DFT results

BiMg₂O₂(PO₄) (space group Cmcm) by HSE06 → calculated minimum direct energy gap 5.08 eV
Sb₂TeSe₂ (space group R3m) by rev-vdW-DF2 → volumetric mass density 6.06 g/cc, energy above the lowest-energy combination of other phases -2 meV per atom
Ni₃Si₄ (space group Pnma), (412) slab, treated as non-magnetic by r²SCAN → work function Φ 4.77 eV
Li2TiSiO5 (space group P4/nmm) by DD-r2SCANH → calculated band gap 6.88 eV
LuCuS2 (space group Pnma) by r²SCAN → shear modulus G 38 GPa, Young's modulus 98 GPa
ErCuSi (space group P63/mmc) by r²SCAN → volumetric mass density 7.99 g/cc, energy above the lowest-energy combination of other phases -58 meV per atom, density of states at the Fermi level 0.35 per eV per atom
Hf₄Ru₁₂C₃ (space group P4/mmm) by r²SCAN (remark: the magnetic order is undecided) → magnetic moment per atom 0.00 μB per atom
Ca₃Ag₃Zn₈ (space group Immm), neutral v(Zn) defect, Zn-rich growth conditions by r2SCAN+rVV10 → formation energy 0.93 eV
NbTe₅ (space group Cmcm), (010) slab by RPBE → DFT-RPBE adsorption energy E_ads of H 0.88 eV, DFT-RPBE adsorption energy E_ads of N 1.77 eV, DFT-RPBE ΔΔE_ads(H − N) -0.889 eV
W₃Al₄Ge₂ (space group C2) by r²SCAN (remark: 30% if the elements aren't told apart) → relative area of the most exposed facet family in the Wulff construction 18 %
YCo2B2 (space group I4/mmm) by r²SCAN → volumetric mass density 6.46 g/cc, energy above the lowest-energy combination of other phases -48 meV per atom, cohesive energy 5.70 eV/atom, density of states at the Fermi level 0.30 per eV per atom
half-Heusler TiPtGe, neutral v(Pt) defect, Pt-rich growth conditions by r²SCAN → formation energy 3.37 eV